Computed values

[hybrid DFT (HSE06)] barium vanadium oxide (BaV₃O₈) in P2₁/m, Ba-site K (K_Ba), 1 out of 4: calculated widest DOS gap near the Fermi level EF = 1.003 eV, calculated ε(lowest unoccupied) − ε(highest occupied) = 0.808 eV, total spin moment per cell = 3 μB, largest single-site spin moment (m_max) = 0.742 μB
[PBEsol+SOC] KNbO3 in P4mm, Ru substituting for Nb, 1 in 8: total spin moment per cell = 2.983 μB, largest single-site spin moment (m_max) = 1.684 μB, largest single-atom μ_orb (magnitude) = 0.034 μB
[PET-OMat-S (machine-learned potential)] Rh-Pd compound RhPd in P3m1: enthalpy of formation = 0.04 eV/atom
[TM] potassium copper hydride (KCuH₂) in I4̄2d, neutral K vacancy (V_K), 32-atom cell, chemical potentials of the pure elements (remark: doubtful: it includes the strain energy of another functional's geometry): defect formation enthalpy ΔHf = 1.53 eV
[DFT (r2SCAN)] Mg-Sc-Pt compound MgScPt in Pnma: density of states within about 0.4 eV of the Fermi energy = 0.590 states/eV per atom
[DFT (r2SCAN)] Mg-Cu-Zn compound Mg₃Cu₈Zn in Cm, Cu-site Pt (Pt_Cu) (site 3 of 4), 1 out of 24: substitutional energy = -1.20 eV
[MGGAC] zirconium tantalum tin selenide (Zr₂TaSnSe₈) in Pm, freestanding sheet, 2-layer-thick film: density of states within about 0.2 eV of the Fermi energy = 0.261 states/eV per atom
[PET-OMat-S (machine-learned potential)] GaAlAs2 in P3m1, neutral Al vacancy (site 3 of 3), 36-atom cell, from the pure elements: defect formation enthalpy ΔHf = 3.65 eV